DFT results

Compound  Symmetry  Case  Functional  Remark  Result
diamond cubic Si  -  substitutional selenium adjacent to substitutional tin (SeSi–SnSi), charge +2, atom: Si with 3 Si at 2.34 to 2.36 Å and 1 Se at 2.48 Å, 2.5 Å from the defect  r2SCAN ΔSCF  such values missed their lab check; one k-point can split like atoms by about 0.3 eV; the frozen core may make Si's shifts 10 to 20% too large  initial-state Si 2p binding-energy shift with respect to the pristine crystal 1.48 eV
polar orthorhombic (Pca21) ZrO2 with Zn on 3.12% of the cation sites and compensating vacancies on 1.56% of the O sites  -  (001) film at -2% biaxial strain, one quasi-random Zr31ZnO63 cell, single domain, axis 1 the long one and 3 along the polarization as counted from fluorite  r2SCAN+rVV10  not checked against measurements; functionals disagree widely  stress-form piezoelectric constant (e33) -0.88 C/m²
a-HfO2 with a surface OH coverage of 6.7 per nm²  -  reaction C4H7O2* + H* → nPrCOOH at a full inhibitor layer of butanoic acid (bound by nPrCOOH + OH* → C4H7O2* + H2O; 5.0 per nm²), A = 1.19 nm² per cell  transition-state theory on rev-vdW-DF2//r2SCAN+rVV10  r2SCAN+rVV10 missed its lab check on layers' densities and losses; one patch of a glass that a learned potential made; the loss may only thin the layer  log10(r_net / s⁻¹) per site at 150 °C, competing reactions neglected -7.0; log10(r_net / s⁻¹) per site at 250 °C, competing reactions neglected -2.0; log10(r_net / s⁻¹) per site at 350 °C, competing reactions neglected 1.4; log10(r_net / s⁻¹) per site at 450 °C, competing reactions neglected 3.7
zircon (ZrSiO4)  -  titanium substituting for zirconium (TiZr)  r2SCAN meta-GGA  -  nearest-neighbour Ti–O distance, charge state -2 2.12 Å; displacement of Ti from the lattice site in charge state -2 0.15 Å
transition state in the aqueous cleavage of the Si-C bond of Si(CH2SiH3)2(OH)-CH2SiH3 (a cluster model of SiC or SiCO) by water  -  3 further explicit waters, in pure water, direct path with no adduct; at this point: Si-O forms, Si-C breaks and H transfer  ωB97M-V/SMD//B3LYP-D4  -  Si-C WBO (bond to leaving group) 0.17; intrinsic atomic orbital (IAO) charge on the Si center 1.66 e; IAO-derived partial atomic charge on the C being displaced -1.19 e; WBI(Si–O, forming) 0.52
bare RuAl(110)  -  surface Al atom (bonded to 6 Ru and 3 Al, and to F of the adsorbate; level with the adsorbate-free surface's top heavy atom) beside reacted CF2 (split into CF (on Ru) and F (on Al)), coverage 1.00 per nm²  r2SCAN+rVV10  other products may be lower  Al-Ru bond length (min) 2.55 Å; longest Al-Ru bond distance 2.70 Å; shortest Al–Al bond length 2.92 Å; longest Al–Al bond length 2.96 Å; Al(surface)-F(adsorbate) bond distance 1.76 Å
bare Cu(111) versus methylated amorphous SiO2 (a model of SiOCH), with 2.8 Si-CH3 and 1.4 OH per nm²  -  initial uptake of TiBr4 with no inhibitor, precursor supplied at 10 Pa  transition-state theory on rev-vdW-DF2//r2SCAN+rVV10 (no better than guessing on published processes)  this method missed its lab check on sticking probabilities; first steps on ideal surfaces, not a film's selectivity; one patch of a glass that a learned potential made; the limits are for a further step that takes 1 s or no time; the slab may have a lower form; this approach missed its lab check on selectivity; uptake on Cu(111) is rough  lower limit of log_10[R_uptake(Cu(111))/R_uptake(SiOCH)] at 250 °C 0.1; lower limit of log_10[R_uptake(Cu(111))/R_uptake(SiOCH)] at 400 °C -2.5; lower limit of log_10[R_uptake(Cu(111))/R_uptake(SiOCH)] at 550 °C -4.2; upper bound for the uptake rate on Cu(111) relative to that on SiOCH, as log10, at 250 °C 4.6; upper bound for the uptake rate on Cu(111) relative to that on SiOCH, as log10, at 400 °C 4.6; upper bound for the uptake rate on Cu(111) relative to that on SiOCH, as log10, at 550 °C 4.5
an isolated pair of neutral Si and Cl atoms  -  lowest electronic state found, head-on collision, by centre-of-mass energy  scalar-relativistic MP2  not checked against measurements  distance of closest approach r0 at E = 1 eV 1.541 Å; distance of closest approach r0 at E = 3 eV 1.487 Å; distance of closest approach r0 at E = 10 eV 1.361 Å; distance of closest approach r0 at E = 30 eV 1.179 Å; distance of closest approach r0 at E = 100 eV 0.904 Å; distance of closest approach r0 at E = 300 eV 0.636 Å
AlCl_ads → Al_ads + Cl_ads on the (0001) surface of ruthenium  -  -  RPBE//rev-vdW-DF2  -  energy barrier for the surface reaction from the adsorbed initial state 0.96 eV; transition-state energy relative to the gas-phase reactant -1.67 eV
gas-phase dissociative ionization e⁻ + SiMe(SH) → SiMe + SH⁺ + 2 e⁻  -  -  B2GP-PLYP-D3(BJ)//ωB97X-D3(BJ)  not checked against measurements  minimum energy thermochemically required for the reaction at 0 K 14.04 eV
hexagonal NbN  P-6m2  aluminum diffusing by the vacancy mechanism, substituting for Nb, as a complex with a vacant Nb site  r2SCAN meta-GGA  this method missed its lab check  Ea for diffusion at constant cv 2.00 eV
a-InGaZnO4 model prepared by cooling at 3 K/ps  -  O atom (bonded to 1 In, 1 Ga and 2 Zn at 1.87 to 2.24 Å), melt-quench model no. 2, without defects  r2SCAN meta-GGA  such values missed their lab check; a learned potential made the glass  ¹⁷O QCC (C_Q) -2.97 MHz; asymmetry parameter of the nuclear quadrupole interaction 0.88
interstitial C at the asymmetric 61.9° grain boundary (1 -5 5)/(-7 -1 1) (Σ17) in fluorite CoSi2  -  site ranked 14 of 107 from the most stable by a learned potential, 0.99 solute atoms per nm²  r2SCAN meta-GGA  not checked against measurements  E_seg (vs. most stable site in bulk CoSi2, negative = bound) -0.42 eV
gas-phase reaction TeH(NEtMe) → TeH(NHMe) + C2H4  -  -  PBE0-D3(BJ)  -  transition-state imaginary wavenumber (magnitude) 1355 cm^-1; length of the C-H bond being cleaved at the first-order saddle point 1.650 Å; length of the N-C bond being cleaved at the first-order saddle point 1.542 Å; TS N-H bond distance (bond being made) 1.169 Å
the gas-phase ion-pair formation e⁻ + As(SiH3)3 → As(SiH3)2⁻ + SiH3⁺ + e⁻  -  -  ωB97M-V//ωB97X-D3(BJ)  not checked against measurements  minimum energy thermochemically required for the reaction at 0 K 8.71 eV
fragmentation of an isolated SiCl(NCO) molecule into SiCl⁻ and NCO upon electron attachment  -  -  PBE0-D3(BJ)//ωB97X-D3(BJ)  not checked against measurements  minimum energy thermochemically required for the reaction at 0 K 3.37 eV
(100)-cut slab of θ-Al2O3 (C2/m) with 6 cationic layers and vacuum on both sides  -  indices based on a 11.8 × 2.9 × 5.6 Å unit cell, 2×1 supercell, coverage of 2 NH3 per 33 Å² on each side  r2SCAN+rVV10  not checked against measurements  surface stress component parallel to the 5.81 Å lattice vector (positive = tensile) 2.76 N/m; diagonal component of the surface stress tensor perpendicular to the 5.81 Å lattice vector (tension taken as positive) 2.70 N/m; absolute shear surface stress along the 5.81 Å lattice vector 0.12 N/m
In  I4/mmm  body-centred tetragonal structure, in tension along [001], other stresses relaxed  DFT (PBEsol)  in r2SCAN the structure is unstable, or nearly so, even before it's strained  true stress at 1% tensile strain 0.11 GPa; true stress at 2.5% tensile strain 0.34 GPa; true stress at 5% tensile strain 0.84 GPa; true stress at 7.5% tensile strain 1.39 GPa; true stress at 10% tensile strain 1.98 GPa; true stress at 12.5% tensile strain 2.59 GPa
gaseous NHF⁻  -  triplet, in loosely held pieces, anion of: fluorohydridonitrogen  ωB97X-D3(BJ)  -  E_ZPE 0.264 eV
gas-phase reaction TiCl4(NMe3) → TiCl4 + NMe3  -  -  a collision-limit estimate on PBE0-D3(BJ)  not checked against measurements; at the collision or kT/h limit  log10 of an upper bound on the high-pressure rate constant in s⁻¹ at 400 °C 13.1
HBr adsorbed on the hydroxylated anatase TiO2 (001) surface (4.7 terminal OH nm⁻²)  -  coverage 0.78 per nm², reacted: split into Br (unbound) and H (on O), 1 Br-H bond opened  HSE06-D3//r2SCAN+rVV10  not checked against measurements; the real surface's reconstruction is left out; other products may be lower  energy change on reactive adsorption of the gas-phase molecule (negative if exothermic) -0.65 eV
amorphous multicomponent oxide with In, Ga and Zn cations in a mole ratio of 3:1:1  -  O atom (bonded to 3 In and 1 Zn at 2.01 to 2.15 Å), melt-quench model no. 4, without defects  LAK on r2SCAN geometries  such values missed their lab check; a learned potential made the glass  ¹⁷O QCC (C_Q) -1.31 MHz
splitting of adsorbed Ta(NH2)Cl4 into adsorbed Ta(NH2)Cl3 and one chlorine adatom on the nitrogen-terminated (10-11) plane of epsilon-phase TaN  -  -  harmonic transition-state theory on optB88-vdW//rev-vdW-DF2  the same calculation in rev-vdW-DF2 missed its lab check on barriers; a bond is so stretched that an adsorbate may be little more than its pieces  200 °C forward rate constant, log10(k/s⁻¹) 11.8; 300 °C forward rate constant, log10(k/s⁻¹) 11.9; 400 °C forward rate constant, log10(k/s⁻¹) 12.0
ZrO2 + 6.25 at.% Y (cation basis), orthorhombic Pbca, antipolar, with 1.56% of O sites empty to balance the dopant charge  -  coherent with the (111) plane of the polar phase at -1% biaxial strain, in its own most stable orientation, one SQS supercell (Zr30Y2O63)  r2SCAN+rVV10  -  effective coordination number of Y 6.4; mean bond length at Y sites 2.249 Å; effective coordination number of Zr 6.7; mean bond length at Zr sites 2.141 Å; effective coordination number of O 3.4; mean bond length at O sites 2.144 Å